Ta2AsP [Pc] by hybrid DFT (HSE06) (remark: doubtful: it includes the strain energy of another functional's geometry) -> energy of mixing ΔE$_{mix}$ (reference states: TaAs and TaP, both in space group I41md) 19.89 meV/atom
ordered TaAs$_{0.75}$P$_{0.25}$ [C2] by DFT (LDA) (remark: doubtful: it includes the strain energy of another functional's geometry) -> energy of mixing ΔE$_{mix}$ (reference states: TaAs and TaP, both in space group I41md) 10.29 meV/atom